Q: What does WC give for the (112̄0) ordered Mg₀.₅Hg₀.₅Se surface (space group P3m1) (4.3 Å thick film)?
A: The EA is 3.70 eV.

Q: What does HSE06@PBE give for the (010) BaNCSCl surface (space group P2₁/m) (7.0 Å thick film)?
A: The EA is 1.20 eV.

Q: What does HSEsol give for the (11-20) surface of InAl2P2As (space group P3m1) (6.0 Å film)?
A: The EA is 4.84 eV.

Q: What does TPSS give for the (112̄0) ordered Mg₀.₅Zn₀.₅O surface (space group R3̄m) (8.9 Å thick film)?
A: The EA is 3.31 eV.